Computed values

NbPRu (space group Pnma); r²SCAN; heat of formation -0.9 eV atom⁻¹
Ag3RhNb2S6 (space group R-3m); r²SCAN; volume per atom 19 A^3/atom